DFT results

C (space group Fd-3m), N on C's site, charge 0, C3v symmetry | RPBE at r²SCAN's lattice | ⟨d(N–C)⟩ over 3 C neighbors of the defect N: 1.476 Å